Within r²SCAN on HSE06 geometries, Nb on a lattice site (NbGe) in alpha-Ge (at the measured lattice, charge -1, spin 1, about Td symmetry, nucleus: Nb with 4 Ge at 2.53 Å, part of the defect and with the most spin) (remark: transition-metal guests' couplings missed their lab check; a mean over unlike nuclei or directions; much of the isotropic part may be the PAW potential's error; the PAW potential put a test molecule's isotropic part far off; the orbital term is left out, and may be large; in a test radical the isotropic part was over 25% off the all-electron value) is found to have an isotropic ⁹³Nb hyperfine coupling a of 1.50 MHz. Within r²SCAN on HSE06 geometries, F on O's site next to Nb on Hf's site in monoclinic HfO2 in P21/c (charge +1, spin 1/2, on the O site with 3 Hf at a mean 2.08 Å, about C1 symmetry, nucleus: Nb with 6 O at 1.99 to 2.21 Å and 1 F at 2.22 Å, part of the defect and with the most spin) (remark: transition-metal guests' couplings missed their lab check; much of the isotropic part may be the PAW potential's error; the PAW potential put a test molecule's isotropic part far off; the orbital term is left out, and may be large; in a test radical the isotropic part was over 25% off the all-electron value) is found to have an isotropic ⁹³Nb hyperfine coupling a of -300 MHz.